First-principles data

Ni2Al3 (P-3m1), dissolved Ta, rich limits set by the pure elements or spontaneous vacancies, ignoring other compounds
functional: r²SCAN
remark: this method missed its lab check; may not be converged with the cell's size; this route is in doubt
equilibrium Ea for Ni-vacancy-assisted diffusion from the ground-state site, Ni-rich: 6.64 eV
equilibrium activation energy Q for diffusion via Ni vacancies in the Al-rich limit, measured from its lowest-energy site: 2.38 eV

Ni2Si (Pnma), dissolved Y, rich limits set by the pure elements or spontaneous vacancies, ignoring other compounds
functional: PBEsol on r²SCAN geometries
remark: the same calculation in r2SCAN missed its lab check; this route is in doubt
equilibrium Ea for Ni-vacancy-assisted diffusion from the ground-state site, Ni-rich: 4.10 eV
equilibrium activation energy Q for diffusion via Ni vacancies in the Si-rich limit, measured from its lowest-energy site: 1.38 eV

cubic Ni1 Si2 (Fm-3m), Rh solute, chemical-potential range limited by precipitation of the pure elements or by vacancies forming spontaneously, without other compounds as competing phases
functional: r²SCAN
remark: this method missed its lab check; this route is in doubt
equilibrium Ea for Ni-vacancy-assisted diffusion from the ground-state site, Ni-rich: 6.04 eV
equilibrium activation energy Q for diffusion via Ni vacancies in the Si-rich limit, measured from its lowest-energy site: 5.64 eV

cubic Ni3 Si1 (Pm-3m), Co solute, chemical-potential range limited by precipitation of the pure elements or by vacancies forming spontaneously, without other compounds as competing phases
functional: RPBE on r²SCAN geometries
remark: the same calculation in r2SCAN missed its lab check; this route is in doubt
equilibrium Ea for Ni-vacancy-assisted diffusion from the ground-state site, Ni-rich: 2.40 eV
equilibrium activation energy Q for diffusion via Ni vacancies in the Si-rich limit, measured from its lowest-energy site: 1.83 eV